Computed values

| crystal | method | d_min (film–substrate) [Å] | interface dipole potential [eV] |
|---|---|---|---|
| PdCu3(110) (Pm-3m)/Bi12SiO20(110) (I23) interface | r2SCAN+rVV10 | 1.90 | 0.463 |
| VIr3(100) (Pm-3m)/Sr2Ta2O7(010) (Cmcm) interface | r2SCAN+rVV10 | 1.92 | 1.94 |
| MgO(100) (Fm-3m)/Si(100) (Fd-3m) interface, coincidence cell 2 | r2SCAN+rVV10 | 1.74 | -1.80 |
| CuSe2(010) (Pnnm)/LiNbO2(0001) (P63/mmc) interface | r2SCAN+rVV10 | 2.46 | 3.56 |